Computed values

| Compound | Case | Functional | Remark | Result |
|---|---|---|---|---|
| CaMgSi2O6 (amorphous) | one triplet O2 molecule, at one cell's bottleneck, in a ring of 1 Ca, 5 Si and 6 O atoms, centred 1.24 Å from the nearest atom of the undisturbed glass, closest contact O to Ca 2.34 Å, at the transition state | r²SCAN+rVV10 | a learned potential made the glass; bonds of the glass change; the search can miss sites where the gas takes an electron or reacts; a lower path may be missing | rigid-host harmonic ω_max of the guest 1490 1/cm; harmonic vibrational frequency of the guest's 2nd highest mode with the glass atoms frozen 350 1/cm; guest harm. vib. freq. (3rd highest, glass fixed) 350 1/cm; harmonic wavenumber ν̃ of the 4th highest guest mode in a rigid glass matrix 290 1/cm; harmonic wavenumber ν̃ of the 5th highest guest mode in a rigid glass matrix 240 1/cm |
| amorphous As2Se3 | one triplet O2 molecule, at one cell's lowest site, centred 2.86 Å from the nearest atom of the undisturbed glass, closest contact O to Se 3.15 Å, at rest | r²SCAN+rVV10 | a learned potential made the glass; the search can miss sites where the gas takes an electron or reacts | rigid-host harmonic ω_max of the guest 1580 1/cm; harmonic vibrational frequency of the guest's 2nd highest mode with the glass atoms frozen 130 1/cm; guest harm. vib. freq. (3rd highest, glass fixed) 90 1/cm; harmonic wavenumber ν̃ of the 4th highest guest mode in a rigid glass matrix 90 1/cm; harmonic wavenumber ν̃ of the 5th highest guest mode in a rigid glass matrix 70 1/cm; harmonic wavenumber ν̃ of the 6th highest guest mode in a rigid glass matrix 40 1/cm |